La,W-codoped polar orthorhombic ZrO2 (Pca2₁) with 6.25% La and 3.12% W on the cation sites, zero stress, one Zr29La2WO64 SQS supercell, coherent switching path through the t-phase by GGA-PBEsol (remark: not checked against measurements) => ferroelectric switching barrier 23.3 meV per formula unit, energy of the switched state relative to the initial state, with the dopant sites unchanged -9.1 meV per formula unit, P_s = ΔP/2 along the c axis 51.3 μC/cm²
Zn_i in a-SiOCN:H (11% H), q = +1, ensemble mean over amorphous models, lowest-energy site in each by r²SCAN (remark: this method missed its lab check; the glass is a bond-switching model) => nearest-neighbor distance of Zn 2.04 Å
an As vacancy near the interface of pseudomorphic In0.5Ga0.5P on GaAs(001), 4.9 Å into the GaAs from interface 1, at a site bonded to 4 Ga by HSE06 (remark: one site in one model; this method missed its lab check) => E(+1/-1) − E_V, with E_V of GaAs 0.70 eV, energy from the +1/-1 defect transition level up to the GaAs CBM 0.55 eV, E(+1/-1) − E_V, with E_V of In0.5Ga0.5P 1.06 eV, energy from the +1/-1 defect transition level up to the In0.5Ga0.5P CBM 0.70 eV
wurtzite AlN [P63mc], substitutional beryllium on the aluminum site neighboring substitutional titanium on the aluminum site, charge -1, spin 1/2, about Cs symmetry, nucleus: Al with 4 N at 1.85 to 1.90 Å, 3.22 Å from the atom with the most spin, mean of 2 alike by PBEsol on HSE06 geometries (remark: the sign means little, as η is near 1) => ²⁷Al quadrupolar coupling constant -2.20 MHz
polar o-ZrO2 with 6.25% of the cations replaced by Nd and 1.56% of the O sites left vacant as compensation, (111) film, ε_xx = ε_yy = +2%, single SQS cell (Zr30Nd2O63) by GGA-PBEsol (remark: not checked against measurements) => ε_r^S (static, mean) 31.6, film k value (static, out-of-plane, fixed strain) 30.5, average high-frequency dielectric constant ε_∞ 5.44, ε_11^S (static, a = long axis) 24.4, ε_22^S (static) 32.9, static dielectric constant parallel to the polarization axis c at constant strain 37.5
tetragonal Pt2Si [I4/mmm], free-standing 0.77 nm diameter [001] nanowire, longitudinal transport at 300 K, one 18-atom Pt12Si6 unit per period by PBEsol + non-self-consistent spin-orbit coupling on rescaled r2SCAN geometries (remark: not checked against measurements; run without spin, though it may be magnetic) => ballistic conductance G_b 1.91 G₀, area-specific ballistic conductance G_bal/A 0.320 ×10¹⁵ S/m², ballistic conductance per unit area relative to bulk 0.344, σ/σ_bulk in the constant relaxation time approximation with τ = τ_bulk 0.0635
bixbyite In2O3 [Ia-3], Rh on In's site, charge +2, spin 1, on the In site with 6 O at a mean 2.18 Å, about Ci symmetry, nucleus: Rh with 6 O at 1.87 to 2.03 Å, part of the defect and with the most spin by DD-PBE0 on HSE06 geometries (remark: transition-metal guests' couplings missed their lab check; the orbital term is left out, and may be large) => ¹⁰³Rh isotropic hyperfine coupling constant A_iso 35.2 MHz, anisotropic ¹⁰³Rh hyperfine constant b (A∥ = a + 2b) -10.4 MHz
amorphous Ga2O3, Ga atom (bonded to 4 O at 1.81 to 1.85 Å), defect-free, quenched sample 7 by r2SCAN with semicore states (remark: such values missed their lab check; a learned potential made the glass) => C_Q(⁷¹Ga) -9.9 MHz
clean (-111)-oriented monoclinic HfO2 surface, C atom (bonded to 2 C and 2 Co) of intact adsorbed dicobalt hexacarbonyl tert-butylacetylene, 0.76 nm⁻² coverage by HSE06 ΔSCF on r2SCAN+rVV10 geometries (remark: not checked against measurements; at best metastable, as a reacted form is lower; less sure, as electrons probably drifted into a level that the hole pulls down) => core-level C 1s binding-energy shift (relative to C bonded to 2 C and 2 Co in gaseous CCTBA) -1.12 eV
TiO2 [I41/amd], anatase structure, in tension along [001], other stresses relaxed by r²SCAN (remark: not checked against measurements; approximate; only a few wavevectors were tested) => σ_true at first loss of stability (elastic instability) 15.1 GPa, tensile engineering strain at first instability 15.0 %
amorphous multicomponent oxide with In, Ga and Zn cations in a mole ratio of 1:3:2, Ga atom (bonded to 5 O; 3.29 Å from the defect) at interstitial H (charge -1; as H on metal; nearest metals In at 1.9 Å, Ga at 1.9 Å, Zn at 2.0 Å, Ga at 3.1 Å and Ga at 3.3 Å) by r²SCAN (remark: not checked against measurements; a learned potential made the glass; usually not the lowest form at this charge; without the cell's charged background, about 0.2 eV higher per unit of positive charge; with the core hole its sign may differ) => ΔE_B(Ga 1s, initial state) with respect to the pristine-film Ga average -0.21 eV, initial-state gallium 1s core-electron binding energy minus that of the same atom without the defect -0.22 eV
La,V-codoped polar orthorhombic HfO2 (Pca2₁) with 6.25% La and 6.25% V on the cation sites, stress-free, one Hf28La2V2O64 SQS, monodomain, 1 = long axis, 3 = polarization direction with fluorite as the nonpolar reference by r²SCAN (remark: not checked against measurements; uncertain, as one strain is very soft) => piezoelectric modulus d31 -7.7 pm/V, piezoelectric modulus d32 -1.1 pm/V, piezoelectric modulus d15 21.3 pm/V, piezoelectric modulus d24 12.0 pm/V